formula	symmetry	method	remark	result
triclinic CuFeP2O7	P1	PBEsol+U	signs depend on the cell's orientation	piezoelectric stress coefficient e34 -0.18 C/m2; piezoelectric stress coefficient e36 -0.01 C/m2
BiSb3Te6	Cm	r2SCAN+rVV10 and r2SCAN	signs depend on the cell's orientation	piezoelectric stress coefficient e31 0.09 C/m2; piezoelectric stress coefficient e32 -0.20 C/m2; piezoelectric stress coefficient e33 0.28 C/m2; piezoelectric stress coefficient e35 -0.22 C/m2
rhombohedral BiAlO3	R3c	r2SCAN meta-GGA	signs depend on the cell's orientation	piezoelectric stress coefficient e15 4.34 C/m2; piezoelectric stress coefficient e22 1.07 C/m2; piezoelectric stress coefficient e31 2.57 C/m2; piezoelectric stress coefficient e33 4.57 C/m2
monoclinic ZnBeSe2	Cm	r2SCAN meta-GGA	signs depend on the cell's orientation	piezoelectric stress coefficient e11 0.10 C/m2; piezoelectric stress coefficient e12 -0.01 C/m2; piezoelectric stress coefficient e13 0.04 C/m2; piezoelectric stress coefficient e15 0.08 C/m2; piezoelectric stress coefficient e24 0.02 C/m2; piezoelectric stress coefficient e26 -0.05 C/m2
ZnFeSn2O6	P1	r2SCAN+U and HSE06	signs depend on the cell's orientation	piezoelectric stress coefficient e11 -0.04 C/m2; piezoelectric stress coefficient e12 -0.11 C/m2; piezoelectric stress coefficient e13 -0.15 C/m2; piezoelectric stress coefficient e14 -0.05 C/m2; piezoelectric stress coefficient e15 -0.25 C/m2; piezoelectric stress coefficient e16 -0.02 C/m2
triclinic La4Zr3O12	P1	r2SCAN meta-GGA	signs depend on the cell's orientation	piezoelectric stress coefficient e31 -0.91 C/m2; piezoelectric stress coefficient e32 -1.88 C/m2; piezoelectric stress coefficient e33 -1.61 C/m2; piezoelectric stress coefficient e34 0.68 C/m2; piezoelectric stress coefficient e35 0.80 C/m2; piezoelectric stress coefficient e36 0.29 C/m2
monoclinic BaMg3TiN4	Cm	r2SCAN meta-GGA	signs depend on the cell's orientation	piezoelectric stress coefficient e31 -0.10 C/m2; piezoelectric stress coefficient e32 0.18 C/m2; piezoelectric stress coefficient e33 -0.19 C/m2; piezoelectric stress coefficient e35 -0.07 C/m2
NH4VO(PO4)·H2O	P21	r2SCAN+U+rVV10 and HSE06	signs depend on the cell's orientation	piezoelectric stress coefficient e34 -0.03 C/m2; piezoelectric stress coefficient e36 -0.03 C/m2
CoMnP2O7	P1	r2SCAN+U and HSE06	signs depend on the cell's orientation	piezoelectric stress coefficient e11 0.17 C/m2; piezoelectric stress coefficient e12 -0.38 C/m2; piezoelectric stress coefficient e13 0.50 C/m2; piezoelectric stress coefficient e14 0.01 C/m2; piezoelectric stress coefficient e15 -0.02 C/m2; piezoelectric stress coefficient e16 -0.29 C/m2
tetragonal Ti2NiRuSb2	I-42d	r2SCAN meta-GGA	signs depend on the cell's orientation	piezoelectric stress coefficient e14 1.06 C/m2; piezoelectric stress coefficient e36 1.14 C/m2
tetragonal Cu2MoTe4	I-42m	r2SCAN+rVV10 and r2SCAN	signs depend on the cell's orientation	piezoelectric stress coefficient e14 -0.09 C/m2; piezoelectric stress coefficient e36 0.04 C/m2
trigonal BaBPO5 (barium borophosphate)	P3221	r2SCAN meta-GGA	signs depend on the cell's orientation	piezoelectric stress coefficient e11 0.10 C/m2; piezoelectric stress coefficient e14 0.16 C/m2
monoclinic SrZrGe2O7	C2	r2SCAN meta-GGA	signs depend on the cell's orientation	piezoelectric stress coefficient e34 -0.78 C/m2; piezoelectric stress coefficient e36 -0.05 C/m2
γ-selenium dioxide	Pmc21	r2SCAN+rVV10 and r2SCAN	signs depend on the cell's orientation	piezoelectric stress coefficient e15 0.89 C/m2; piezoelectric stress coefficient e24 0.34 C/m2; piezoelectric stress coefficient e31 0.55 C/m2; piezoelectric stress coefficient e32 0.14 C/m2; piezoelectric stress coefficient e33 0.77 C/m2
kaolinite (Al2Si2O5(OH)4)	-	r2SCAN+rVV10 and r2SCAN	signs depend on the cell's orientation	piezoelectric stress coefficient e21 -0.08 C/m2; piezoelectric stress coefficient e22 0.03 C/m2; piezoelectric stress coefficient e23 0.01 C/m2; piezoelectric stress coefficient e24 0.10 C/m2; piezoelectric stress coefficient e25 -0.04 C/m2; piezoelectric stress coefficient e26 0.11 C/m2
tetragonal La2AgCuO2Te2	P-4m2	r2SCAN meta-GGA	signs depend on the cell's orientation	piezoelectric stress coefficient e15 0.74 C/m2; piezoelectric stress coefficient e31 0.15 C/m2
tetragonal Cd2TeSe	I-42d	r2SCAN+rVV10 and r2SCAN	signs depend on the cell's orientation	piezoelectric stress coefficient e14 -0.15 C/m2; piezoelectric stress coefficient e36 -0.14 C/m2
Y3AlO6	Cmc21	r2SCAN meta-GGA	signs depend on the cell's orientation	piezoelectric stress coefficient e15 0.33 C/m2; piezoelectric stress coefficient e24 0.15 C/m2; piezoelectric stress coefficient e31 -0.10 C/m2; piezoelectric stress coefficient e32 -0.40 C/m2; piezoelectric stress coefficient e33 0.20 C/m2
triclinic Ge2B2O5	P1	r2SCAN meta-GGA	signs depend on the cell's orientation	piezoelectric stress coefficient e11 -0.04 C/m2; piezoelectric stress coefficient e12 -0.04 C/m2; piezoelectric stress coefficient e13 -0.49 C/m2; piezoelectric stress coefficient e14 -0.11 C/m2; piezoelectric stress coefficient e15 -0.21 C/m2; piezoelectric stress coefficient e16 0.06 C/m2
tetragonal Hf2NiRuSb2	I-42d	r2SCAN meta-GGA	signs depend on the cell's orientation	piezoelectric stress coefficient e14 0.27 C/m2; piezoelectric stress coefficient e36 0.28 C/m2
monoclinic AsSeS	P21	r2SCAN+rVV10 and r2SCAN	signs depend on the cell's orientation	piezoelectric stress coefficient e14 -0.07 C/m2; piezoelectric stress coefficient e16 0.06 C/m2; piezoelectric stress coefficient e21 -0.08 C/m2; piezoelectric stress coefficient e22 0.08 C/m2; piezoelectric stress coefficient e23 0.09 C/m2; piezoelectric stress coefficient e25 -0.05 C/m2
orthorhombic Ba2LaInSe5	Cmc21	r2SCAN+rVV10 and r2SCAN	signs depend on the cell's orientation	piezoelectric stress coefficient e15 0.05 C/m2; piezoelectric stress coefficient e24 0.18 C/m2; piezoelectric stress coefficient e31 -0.02 C/m2; piezoelectric stress coefficient e32 0.25 C/m2; piezoelectric stress coefficient e33 -0.09 C/m2
monoclinic CaLaMnNbO6	Pc	r2SCAN+U and HSE06	signs depend on the cell's orientation	piezoelectric stress coefficient e11 0.25 C/m2; piezoelectric stress coefficient e12 -0.44 C/m2; piezoelectric stress coefficient e13 -0.05 C/m2; piezoelectric stress coefficient e15 0.03 C/m2; piezoelectric stress coefficient e24 -0.14 C/m2; piezoelectric stress coefficient e26 -0.06 C/m2
monoclinic MgIn2Te2Se2	C2	r2SCAN+rVV10 and r2SCAN	signs depend on the cell's orientation	piezoelectric stress coefficient e34 0.12 C/m2; piezoelectric stress coefficient e36 0.05 C/m2